DFT results

r²SCAN gives Pb_{Al} in AlCTi3 (space group No. 221) (Pb doping level: 25%) a unit cell dimension a of 4.194 Å, an average distance from the dopant site to its 12 nearest neighbors of 3.004 Å and a change in cell volume per atom of 1.662 %.